Simulation summary

the reaction CCCC* → CCC* + C* on Ru(10-15) by RPBE//rev-vdW-DF2 (remark: not checked against measurements) -> surface reaction energy ΔE, each adsorbate in its own cell -0.13 eV
SiF₄* dissociation to SiF₃* + F* at the (111) surface of molybdenum by rev-vdW-DF2 (remark: not checked against measurements) -> surface reaction energy ΔE, each adsorbate in its own cell -1.59 eV